Calculated properties

Compound, Space group, System, Functional, Remark, Result
orthorhombic MgGeN2(100) surface, Pna2_1, slab thickness = 11.0 Å, DFT (PBEsol), -, average nearest-neighbor distance ⟨dNN⟩ 1.866 Å; z_max − z_min of the slab's atomic positions 9.367 Å; minimum distance between any two atoms 1.755 Å
cubic NiVSi(110) surface, F-43m, slab thickness = 3.9 Å, WC, doubtful: it includes the strain energy of another functional's geometry, surface formation energy 2.32 J/m²
MoReSe4, Cm, -, r2SCAN meta-GGA, doubtful: it includes the strain energy of another functional's geometry, heat of formation -0.44 eV/atom
monoclinic Al3Ga3AsP5, Cm, -, PBE+D3(BJ), doubtful: it includes the strain energy of another functional's geometry, mixing enthalpy with respect to P1 GaAlAs2 and P1 GaAlP2 3.850 meV per atom